DFT results

VASP (PBE) gives the cation-first Mg2Cd2Se3Te/In2PAs interface with In2PAs under +0.5% strain (remark: positive if it keeps its carrier in the second material) a valence band offset of 1.00 eV and a CB offset of 0.134 eV. r²SCAN+rVV10 predicts that BrF15Li4O8Re4 in Pm has a magnetic moment of 0.00 Bohr magnetons per atom. Our DFT code (PBEsol) gives TiN: the TiN(001) surface with 3 O added, structure b9c57a an energy referenced to the starting point of 0.12 eV. r²SCAN+rVV10 gives Be3HCO3(OH) in Pm a self-trapping energy of the hole polaron of 0.52 eV and a separation between the STH level and the top of the valence band of 1.87 eV. r²SCAN+rVV10 gives the (10-10) surface of AcN in P63mc an E_surf of 0.91 J m⁻². r²SCAN+D4 gives hafnium disulfide in P63mc a V/N of 23.1 Å3/atom. HSE06+D3 predicts that sodium azide in P4/mbm has a calculated band-gap energy of 4.79 eV. r²SCAN gives S7Y3 in Im-3m a magnetic moment of 0.14 Bohr magnetons per atom.